Simulation summary

Ti impurity in a Σ3 [1-10](112) symmetric tilt boundary of FCC Cu, substituting for Cu, 6.39 solute atoms per nm² by LAK + Landauer transport (remark: the same calculation in r2SCAN missed its lab check on pure metals' clean boundaries; the solute changed the boundary's structure; may not be converged) => solute-induced increase in specific grain boundary resistance 0.445 fΩ m², RA 0.554 fΩ m², mean electron reflection probability 38.4 %, G/A (Landauer) 0.6933 ×10¹⁵ S/m²
Si at the Σ13 (510)[001] symmetric tilt grain boundary in bcc Mo, interstitial, 3.95 solute atoms per nm² by PBEsol + Landauer transport (remark: the same calculation in r2SCAN missed its lab check on pure metals' clean boundaries; may not be converged) => solute-induced increase in specific grain boundary resistance 0.285 fΩ m², RA 0.844 fΩ m², mean electron reflection probability 51.8 %, G/A (Landauer) 0.6133 ×10¹⁵ S/m²
interstitial F solute at the symmetric Σ5 (210) grain boundary with tilt axis [001] in CsCl-structure NiAl, 1.36 solute atoms per nm² by PBEsol + Landauer transport (remark: the same calculation in r2SCAN missed its lab check on pure metals' clean boundaries; may not be converged) => solute-induced increase in specific grain boundary resistance 0.133 fΩ m², RA 0.916 fΩ m², mean electron reflection probability 48.4 %, G/A (Landauer) 0.5280 ×10¹⁵ S/m²
Ti at the (10-12)[1-210] symmetric tilt grain boundary in hcp Ru, substituting for Ru, 2.92 solute atoms per nm² by LAK + Landauer transport (remark: the same calculation in r2SCAN missed its lab check on pure metals' clean boundaries; may not be converged) => solute-induced increase in specific grain boundary resistance 0.020 fΩ m², RA 0.570 fΩ m², mean electron reflection probability 49.9 %, G/A (Landauer) 0.8750 ×10¹⁵ S/m²
F at the Σ3(111)[1-10] symmetric tilt CTB of fcc Rh, substituting for Rh, 1.33 solute atoms per nm² by PBEsol + Landauer transport (remark: the same calculation in r2SCAN missed its lab check on pure metals' clean boundaries; may not be converged) => solute-induced increase in specific grain boundary resistance 0.0985 fΩ m², RA 0.176 fΩ m², mean electron reflection probability 28.0 %, G/A (Landauer) 1.585 ×10¹⁵ S/m²
CsCl-type RuAl bicrystal with Zn-for-Al substitution at its Σ5 (310)[001] symmetric tilt boundary, 3.55 solute atoms per nm² by LAK + Landauer transport (remark: the same calculation in r2SCAN missed its lab check on pure metals' clean boundaries; may not be converged) => solute-induced increase in specific grain boundary resistance 0.23 fΩ m², RA 2.79 fΩ m², mean electron reflection probability 78.4 %, G/A (Landauer) 0.2806 ×10¹⁵ S/m²